DFT results

Within PBE, HfZrO₄ (hafnium zirconate) (Cmmm) ([100]–[010] shear strain: +2.25%) is found to have a static ε_r of 33.9. In experiments on Hf0.5Zr0.5O2 (alloy), the static permittivity is 61 (10 nm film, 1 kHz, zero bias, oxygen-deficient (0.1 s ozone dose), mixed orthorhombic/tetragonal, small-signal capacitance).
PbHgS₂ (I4/mcm) was studied in PBE, where its theoretical density equals 8.320 g cm⁻³, its mean nearest-neighbour (NN) spacing equals 2.769 Å, its lattice parameter a equals 7.317 Å, its lattice constant c equals 7.038 Å and its Hg-site bond length averaged over the 4 nearest neighbours equals 2.628 Å.
IrPtCu (P3m1) was studied in revPBE, where its electronic DOS in a window of about ±0.2 eV centered on the Fermi energy equals 1.289 states/eV per atom and its average Fermi velocity equals 3.388 10⁵ m/s.
beta-InGaO₃ (-1% strain applied along the [010] axis) was studied in HSE06@PBE, where its theoretical E_gap equals 3.39 eV. In the lab, unstrained InGaO3 (β-Ga2O3 type, C2/m) shows a band gap of 3.3 eV (approximate).
Within PBEsol, Cu₂GaAlO₄ (P3̄m1) ((0001) plane strained biaxially by +1.2%) (remark: without LO-TO splitting) is found to have an ω_max(Γ) of 770 1/cm.
Ga₂LuAlO₆ (R3) (+2% strain applied along the [0001] axis) was studied in PBE, where its hole effective mass m_h* harmonically averaged over directions equals 2.142 m_e, its ΔE vs. the undeformed cell equals 2.733 meV atom⁻¹ and its tension-positive uniaxial stress equals 4.307 GPa.
W2C (Pnnm) was studied in r²SCAN+SOC, where its electronic DOS in a window of about ±0.2 eV centered on the Fermi energy equals 0.469 states/eV per atom and its ΔE relative to Pbcn equals 4.75 meV atom⁻¹.
Within SevenNet-0 (machine-learned potential), Bi₂RuCoO₆ (P4/mmm) is found to have an elastic constant C44 of 7.24 GPa.